DFT results

SiH2I2 on Co/Si-terminated CoSi(100) with 13.7 preadsorbed Si atoms per nm², slab area 1.17 × 10⁻¹⁴ cm² per cell
functional: r²SCAN+rVV10//rev-vdW-DF2
remark: the same calculation in rev-vdW-DF2 missed its lab check on clean surfaces; the slab's lower magnetic state isn't used
adsorption energy (negative if bound): -0.61 eV

reconstructed F-terminated amorphous HfO2, recoil ejection of HfF4 from the surface, outward kick normal to the surface on all of HfF4 including shared ligands, 2 Hf-O and 3 F-Hf bonds to the surface, Hf 1.90 Å below the highest atom, A = 1.19 nm², T = 0 K
functional: HSE06 on r²SCAN geometries
remark: not checked against measurements; a learned potential made the glass
frozen-atom removal energy (to take neutral HfF4 far away with every atom frozen): 12.74 eV

a-Ga-Zn-O (cation ratio Ga:Zn = 1:1), O atom (bonded to 1 Ga and 2 Zn; 3.11 Å from the defect) at an O vacancy (charge +2; the missing O was bonded to 2 Ga and 1 Zn; nearest metals Ga at 1.7 Å, Ga at 2.0 Å, Zn at 2.3 Å, Ga at 2.6 Å and Ga at 2.7 Å)
functional: HSE06 on r²SCAN geometries
remark: such values missed their lab check; a learned potential made the glass
quadrupole coupling C_Q of ¹⁷O: 4.87 MHz

a-Ga-Zn-O (cation ratio Ga:Zn = 5:1), Ga atom (bonded to 5 O at 1.92 to 1.97 Å), undefected host, quenched structure no. 4
functional: HSE06 on r²SCAN geometries
remark: such values missed their lab check; a learned potential made the glass
quadrupole coupling C_Q of ⁷¹Ga: 22.8 MHz

HCHO* → CH2* + O* step on an Ru(0001) slab with 3.1 Me-amd per nm² already adsorbed, 1.59 nm² cell, Me-amd: N,N'-dimethylacetamidinate
functional: optB88-vdW//rev-vdW-DF2
remark: not checked against measurements
reaction energy (each species adsorbed separately): -1.11 eV

Pd_3 cluster on the clean RuAl(110) surface, minimum-energy surface-parallel geometry
functional: DFT-PBEsol
shortest Pd-Pd distance within the cluster: 2.66 Å
shortest distance to a surface Al atom: 2.40 Å
net Bader charge on the cluster: -1.86 e
net Hirshfeld spin moment on the cluster: 0.0 μB
adhesion energy against the free cluster frozen in this shape (positive if bound): 10.65 eV

amorphous SiO2 slab bearing 4.1 OH per square nanometer of surface, band of the Hf-N stretch of N bonded to two C and Hf (mixed with the skeletal bend at N bonded to two C and Hf; N-C stretch of CH2 bonded to C and N; the lower in wavenumber of 2 such; 2 modes per cell) at the reacting site before the step O-H* + O-Hf(NEtMe)3* → (O)2Hf(NEtMe)2* + HNEtMe (earlier: Hf(NEtMe)4 binds at O-H and loses NEtMe as HNEtMe), computational cell 1.5 nm² in area
functional: r²SCAN+rVV10
remark: not checked against measurements; one small patch, and a learned potential made the glass
infrared intensity (per cell, field normal to the surface): 2.8 km/mol

aqueous cleavage of the Si-O bond of Si-OH at a corner of the cage Si4O6, whose other corners bear H (a cluster model of SiO2) by OH⁻, associative pathway, 3 additional explicit waters, etchant concentration 1 mol/L
functional: r²SCAN-D4/SMD//B3LYP-D4
remark: this method missed its lab check; the change with temperature is unreliable
log10 of the Eyring rate per bond in s⁻¹ (80 °C, 1 mol/L of etchant): 3.9